Task: estimate the r²SCAN+SOC result for the (10-10) surface of TiPdAl (P63/mmc) (3.8 Å film).
Answer: electronic density of states near the Fermi level (within about 0.2 eV) 1.216 states/eV per atom

Task: estimate the rev-vdW-DF2 result for Ca2MgIn6 (P-3m1) (remark: doubtful).
Answer: electronic density of states near the Fermi level (within about 0.2 eV) 0.395 states/eV per atom

Q: What does vdW-DF2 give for the (11-20) surface of La3Pd2Ag (R-3c) (11.5 Å film)?
A: The electronic density of states near the Fermi level (within about 0.2 eV) is 1.067 states/eV per atom.

Q: What does HISS give for the (0001) surface of TiIr3 (P63/mmc) (8.8 Å film)?
A: The electronic density of states near the Fermi level (within about 0.2 eV) is 0.671 states/eV per atom.

Q: What does WC give for the (100) surface of β-TiCu3 (6.4 Å film)?
A: The electronic density of states near the Fermi level (within about 0.2 eV) is 1.023 states/eV per atom.

Q: What does optB88-vdW give for the (100) surface of Nb6VPd (I4/mmm) (11.4 Å film)?
A: The electronic density of states near the Fermi level (within about 0.2 eV) is 1.145 states/eV per atom.

Task: estimate the HSEsol result for a slab model of the (100) surface of Ta4N5 (about 14 Å thick, with O for the outermost N).
Answer: electronic density of states near the Fermi level (within about 0.2 eV) 0.227 states/eV per atom

Q: What does DFT-r2SCAN give for the (11-20) surface of TiAuAl (P63/mmc) (8.8 Å film)?
A: The electronic density of states near the Fermi level (within about 0.2 eV) is 1.011 states/eV per atom.

Q: What does optB88-vdW give for BaSrPt2Ga2 (P-3m1)?
A: The electronic density of states near the Fermi level (within about 0.2 eV) is 0.568 states/eV per atom.

Q: What does DFT-r2SCAN give for the (010) surface of Ni3Si4 (C2/m) (9.0 Å film)?
A: The electronic density of states near the Fermi level (within about 0.2 eV) is 0.409 states/eV per atom.

Q: What does DFT-r2SCAN give for the (110) surface of Zr2VN2 (C2/m) (12.3 Å film)?
A: The electronic density of states near the Fermi level (within about 0.2 eV) is 0.524 states/eV per atom.

Q: What does WC give for a slab model of the (100) surface of YZrGe (about 8 Å thick (on the ordered crystal's own axes))?
A: The electronic density of states near the Fermi level (within about 0.2 eV) is 1.001 states/eV per atom.